Computed values

| Crystal | Symmetry | Theory | Remark | Result |
|---|---|---|---|---|
| B<sub>2</sub>PAs | I-42d | r2SCAN | - | Debye temperature from elastic wave velocities 853.0 K |
| SnTeS<sub>4</sub> | P2/m | MACE-MPA-0+D3(BJ) (machine-learned potential) | - | volume 23.6 Å^3/atom |
| CH<sub>4</sub>N<sub>2</sub>Se | P-42<sub>1</sub>m | rMGGAC | doubtful | direction-averaged hole mass m<sub>h</sub> (harmonic mean) 2.406 m_0 |
| Cd<sub>3</sub>Zn<sub>3</sub>SSe<sub>5</sub> | P3m1 | mTASK | - | direction-averaged hole mass m<sub>h</sub> (harmonic mean) 0.516 m_0 |